* (101) face of α-cristobalite (SiO₂) bearing 4.9 single silanols (≡Si–OH) per square nanometre, reaction O-BF2* + H2O → O-BF(OH)* + HF (co-reactant's ligand exchange; following O-H* + BF3 → O-BF2* + HF; the grafted B is bonded to one O of the surface), cell area 1.63 nm²: HSE06-D3(BJ)//r2SCAN+rVV10 with a ωB97M-V cluster correction (remark: not checked against measurements) reactant E_ad (negative for exothermic adsorption) -0.91 eV, final-state energy with the by-product desorbed, referenced to the isolated reactants 0.04 eV, relative energy of the adsorbed product state before desorption (separated reactants = 0) -0.43 eV, gaseous product desorption energy 0.47 eV